Computed values

VN (space group #194), Mn incorporated on the vanadium sublattice, 1/18 substitution / GGA-PBEsol (remark: doubtful: it includes the strain energy of another functional's geometry) / substitution energy: 1.50 eV
(0 0 1)-oriented SiGe surface (space group #15), hydrogen-terminated film, 13.9 Å thick / GGA-PBE / ionization potential: 4.72 eV
AlCl3, Ge substituting for Al in a sheet, 25% Ge / GGA-PBEsol / computed widest gap near the Fermi level: 3.469 eV / computed gap between filled and empty levels: 0.170 eV
Mg3Zn2O5 (space group C2/m), (100) surface, 17.3 Å film / SevenNet-0 (machine-learned potential) / surface energy: 2.22 J/m²